[RPBE] orthorhombic RhSi (rhodium silicide) (No. 62), O_i (remark: not checked against measurements): relative formation energy of O (most stable site = 0) under extreme Rh-rich conditions, at which a native defect forms at no energy cost = 1.18 eV, relative formation energy of O (most stable site = 0) under extreme Si-rich conditions, at which a native defect forms at no energy cost = 2.12 eV, formation energy relative to the most stable O site, at the midpoint of the chemical potential range = 0.70 eV
[DFT-PBEsol] Mo3Al (Pm-3n), off-center O on Mo's site (remark: not checked against measurements): relative formation energy of O (most stable site = 0) under extreme Mo-rich conditions, at which a native defect forms at no energy cost = 1.44 eV, relative formation energy of O (most stable site = 0) under extreme Al-rich conditions, at which a native defect forms at no energy cost = 0.76 eV, formation energy relative to the most stable O site, at the midpoint of the chemical potential range = 1.10 eV
[RPBE] tetragonal WSi2 (tungsten silicide) (No. 139), substitutional O (O_W) in the off-centre configuration (remark: not checked against measurements): relative formation energy of O (most stable site = 0) under extreme W-rich conditions, at which a native defect forms at no energy cost = 3.20 eV, relative formation energy of O (most stable site = 0) under extreme Si-rich conditions, at which a native defect forms at no energy cost = 0.00 eV, formation energy relative to the most stable O site, at the midpoint of the chemical potential range = 0.00 eV
[RPBE] tetragonal Ta2Si (tantalum silicide) (No. 140), substitutional O (O_Si) in the off-centre configuration (remark: not checked against measurements): relative formation energy of O (most stable site = 0) under extreme Ta-rich conditions, at which a native defect forms at no energy cost = 0.00 eV, relative formation energy of O (most stable site = 0) under extreme Si-rich conditions, at which a native defect forms at no energy cost = 2.96 eV, formation energy relative to the most stable O site, at the midpoint of the chemical potential range = 1.05 eV